{"formula": "wurtzite AlN with 8.33% Y on the cation sublattice, the Y atoms occupying only every other basal plane", "case": "fully relaxed Al₄₄Y₄N₄₈ supercell, single-domain", "xc": "HSE06", "remark": "the same calculation in r2SCAN+rVV10 missed its lab check", "piezoelectric strain constant d33 [pm/V]": 6.7, "piezoelectric strain constant d31 [pm/V]": -2.8, "piezoelectric strain constant d15 [pm/V]": -3.4, "d33,f of a substrate-clamped film along the c axis [pm/V]": 4.83}
{"formula": "gaseous As(OH)2", "case": "name: dihydroxoarsenic", "xc": "ωB97M-V//ωB97X-D3(BJ)", "As 4p contribution to the hole orbital after ionisation without geometry relaxation [%]": 77, "O 2p contribution to the hole orbital after ionisation without geometry relaxation [%]": 20, "r_rms (ionized orbital, vertical ionization) [angstrom]": 1.6}
{"formula": "Mo(CO)₂ + PF₃ dissociation channel of the isolated Mo(CO)₂(PF₃) molecule", "xc": "ωB97M-V//ωB97X-D3(BJ)", "remark": "not checked against measurements; a ground state's spin is unsure", "bond dissociation energy at 0 K [eV]": 2.31}
{"formula": "clean Pt(111) surface after uptake of 15.0 Cl atoms/nm²", "case": "A = 0.80 nm² per surface cell", "xc": "r²SCAN+rVV10", "remark": "a rebuilt layer, which a real surface needn't reach; from a provisional projection; r2SCAN+rVV10's magnetism here may be an artefact", "ICOHP_avg,before of retained Pt–Pt back bonds for surface Pt that ends up bonded to 1 added Cl [eV]": -1.07, "mean ICOHP per intact Pt–Pt back bond in the modified surface, surface Pt carrying 1 added Cl [eV]": -1.06}
{"formula": "P42/nmc tetragonal Hf₀.₅Zr₀.₅O₂, Mg on 3.12% of cation sites, compensating O vacancies on 1.56% of O sites", "case": "lattice-matched to the polar phase's (001) plane under -1% biaxial strain, own minimum-energy orientation, cation disorder from a single Zr₁₆Hf₁₅MgO₆₃ SQS", "xc": "r²SCAN+rVV10", "⟨Z*⟩ of Mg [e]": 2.30, "⟨Z*⟩ of Hf [e]": 5.26, "⟨Z*⟩ of Zr [e]": 5.39, "⟨Z*⟩ of O [e]": -2.66}
{"formula": "Cu(111) under a methylated silica monolayer that faces it with 4 Si–H groups per Si8O12 cell", "case": "as a model for low-κ dielectrics", "xc": "r²SCAN", "remark": "not checked against measurements; an idealized interface", "interfacial adhesion energy [J/m²]": 0.071}
{"formula": "CdZrO₃", "sg": "R3c, no. 161", "xc": "PBEsol", "remark": "not checked against measurements", "ε(0) (at 0 K)": 28.6}
{"formula": "an antiparallel bilayer of GaSe sliding from AbbA BaaB to AbbA CbbC stacking", "case": "sites lettered from the bottom, anions in capitals", "xc": "optB86b-vdW", "remark": "not checked against measurements; sensitive to the choice of valence shells", "interlayer binding energy (in AbbA CbbC stacking) [meV/Å²]": 18.69, "sliding barrier (out of AbbA CbbC stacking) [meV per unit cell]": 15.71, "sliding barrier per area (out of AbbA CbbC stacking) [meV/Å²]": 1.274, "sliding barrier (out of AbbA BaaB stacking) [meV per unit cell]": 13.08, "peak interlayer shear stress (out of AbbA CbbC stacking) [MPa]": 300}
{"formula": "GeAsSe", "sg": "Pnna, no. 52", "case": "interstitial O atom", "xc": "r²SCAN+rVV10", "shortest O–As bond length, q = 0 [angstrom]": 1.81, "shortest O–Ge bond length, q = -2 [angstrom]": 1.85}
{"formula": "regular Si–Si pair bond in the near-interface region of Si₄O₅N₂ on Si(001)", "case": "1.0 Å into the Si from interface 1, total charge 0, reaction: Si-Si + NH3 → Si-NH2 + H-Si", "xc": "HSE06", "remark": "one path at one site in one model; not checked against measurements", "initial-state energy relative to the isolated neutral site and gas-phase NH₃ [eV]": 0.00, "apparent activation energy relative to the separated neutral site and gas-phase NH₃ [eV]": 2.41, "relative energy of the final state (zero: separated neutral site and NH₃ gas molecule) [eV]": 0.74}
{"formula": "hydroxylated monoclinic HfO2(-111), with 2.3 terminal OH and 2.3 bridging OH per nm²", "case": "C atom (in C6H18N3Zr; bonded to 3 H and N; one of 6 alike) of the adsorbed product of the step O-H* + Zr(NMe2)4 → O-Zr(NMe2)3* + HNMe2, coverage 0.76 per nm²", "xc": "r²SCAN ΔSCF on r²SCAN+rVV10 geometries", "remark": "not checked against measurements; the product may have lower forms", "carbon 1s binding energy minus that of carbon bonded to 3 hydrogen atoms and one nitrogen atom in gaseous Zr(NMe2)4 [eV]": -0.28, "C 1s core-level shift in the initial-state approximation, referenced to C with 3 H and one N as bonded neighbors in gaseous Zr[N(CH3)2]4 [eV]": 0.53, "final-state (screening) part of the C 1s shift (relative to C bonded to 3 H and N in gaseous Zr(NMe2)4) [eV]": -0.81}
{"formula": "gas-phase dissociative ionization e⁻ + GeMe2F2 → GeMe2F⁺ + F + 2 e⁻", "xc": "r²SCAN-D4//ωB97X-D3(BJ)", "remark": "not checked against measurements", "E_th (thermochemical, 0 K) [eV]": 12.75}
{"formula": "NiAl", "sg": "Pm-3m", "case": "free-standing 0.56 nm diameter [100] nanowire, 6 atoms per repeat, as Al3Ni3, 300 K, current along the wire", "xc": "PBEsol on rescaled r²SCAN geometries", "remark": "not checked against measurements; functionals differ widely on its moments; its moments gain little, and may vanish with more k-points", "ballistic conductance [G₀]": 4.94, "Sharvin conductance per unit area [×10¹⁵ S/m²]": 1.56, "area-normalized ballistic conductance relative to bulk": 1.57, "σ/σ_bulk in the constant relaxation time approximation with τ = τ_bulk": 0.936}
{"formula": "amorphous SiO2 with 4.1 OH per nm²", "case": "reaction O-H* + butanal → O-(butanal·H)*, 1.45 nm² cell", "xc": "HSE06-D3(BJ)//r²SCAN+rVV10", "remark": "not checked against measurements; one patch of a glass that a learned potential made; the slab has a lower form", "ΔE_r for forming the adsorbed products from the non-interacting reactants [eV]": -0.81}
{"formula": "incoming F atom adsorbed on Ir(111) with 16.5 Si per nm² already on the surface", "case": "lateral cell area: 1.03 nm²", "xc": "rev-vdW-DF2", "remark": "the layer has a lower arrangement that the search missed; the layer is metastable", "Bader net charge Q_ads [e]": -0.86, "Δφ on adsorption [eV]": 0.26, "ω_max of the adsorbate (harmonic) [cm⁻¹]": 633}
{"formula": "amorphous InGaZnO_x (In/Ga/Zn molar ratio 1/3/2)", "case": "O atom (bonded to 2 In and 1 Ga; 3.95 Å from the defect) at an O vacancy (charge 0; the missing O was bonded to 1 In, 1 Ga and 1 Zn; nearest metals Zn at 1.7 Å, In at 2.0 Å, Ga at 2.6 Å, Zn at 3.2 Å and Ga at 3.6 Å)", "xc": "r²SCAN", "remark": "such values missed their lab check; a learned potential made the glass", "oxygen-17 quadrupolar coupling C_Q [MHz]": 3.79, "asymmetry parameter η of the electric field gradient tensor": 0.52}
{"formula": "CH₂CHCH₂ adsorbed on IrSi(011) with Si termination (axes b < a < c)", "case": "lateral cell area: 1.57 nm²", "xc": "RPBE//rev-vdW-DF2", "remark": "not checked against measurements; at best metastable in rev-vdW-DF2; a forced packing, past saturation", "mean formation energy per adsorbate at 8.3 per nm², against CH₄(g) and H₂(g) [eV]": 4.61}
{"formula": "free pair of neutral chlorine and niobium atoms", "case": "positive sign corresponds to δ+ on Nb, lowest electronic state obtained", "xc": "scalar-relativistic r²SCAN", "dipole moment at a separation of 1.2 Å [D]": -0.16, "dipole moment at a separation of 1.3 Å [D]": -0.18, "dipole moment at a separation of 1.4 Å [D]": 0.27, "dipole moment at a separation of 1.5 Å [D]": 0.50, "dipole moment at a separation of 1.6 Å [D]": 0.64, "dipole moment at a separation of 1.8 Å [D]": 1.07}
{"formula": "Ru(0001)-(2×2) with 0.25 ML of O in hcp sites", "case": "reacted Sn(NMe2)4 (split into C6H18N3Sn (on Ru) and C2H6N (on Ru)), adsorbed at an areal density of 0.99/nm²", "xc": "r²SCAN on r²SCAN+rVV10 geometries", "remark": "other products may be lower", "work function Φ of the adsorbate/substrate system [eV]": 3.86}
{"formula": "elementary step Si₃H₈* → SiH₃SiHSiH₃* + H* on the Si-terminated (011) surface of PtSi (axes b < a < c)", "xc": "r²SCAN+rVV10//rev-vdW-DF2", "remark": "not checked against measurements", "ΔE of reaction with adsorbates at infinite separation [eV]": -1.77}
{"formula": "H atom elimination from AlHCl₂ upon gas-phase electron capture to leave the AlCl₂⁻ anion", "xc": "ωB97M-V//ωB97X-D3(BJ)", "remark": "not checked against measurements", "E_th (thermochemical, 0 K) [eV]": 1.19}
{"formula": "InGaZnO₄ (amorphous, low density, 4.75 g/cm³)", "case": "Ga atom (bonded to 4 O at 1.81 to 1.90 Å) (the lower in coupling of 2 such), undefected host, quenched structure no. 1", "xc": "r²SCAN with semicore states", "remark": "such values missed their lab check; a learned potential made the glass", "⁷¹Ga NMR quadrupolar coupling parameter C_Q [MHz]": -20.0}
{"formula": "reaction Co(acac)2(g) + 2 SiH2I2(g) → CoSi2(s) + 3 C2H2(g) + 4 CO(g) + 6 H2(g) + 2 I2(g)", "case": "acac: acetylacetonate", "xc": "RPBE//rev-vdW-DF2", "remark": "this method missed its lab check, putting depositions too far uphill", "ΔE_elec of reaction [eV]": 12.77, "ΔG_rxn (200 °C, each gas at 1 bar) [eV]": 3.35, "ΔG_rxn (300 °C, each gas at 1 bar) [eV]": 1.69, "ΔG_rxn (400 °C, each gas at 1 bar) [eV]": 0.03}
{"formula": "the C11b MoSi2(110) / 11.3 Cl atoms per nm² / C11b MoSi2(110) junction", "case": "listed from the bottom up, close-packed rows parallel", "xc": "PBEsol", "remark": "the same calculation in r2SCAN missed its lab check; an idealized interface; the parted faces rebuild", "work of separation W_sep at the weakest plane [J/m²]": 0.15}